Mo₄S₃Se₅ (P3m1), neutral Va_S (site 3 of 3), 36-atom simulation cell / HSEsol (remark: doubtful) / calculated largest energy gap near the Fermi level: 0.243 eV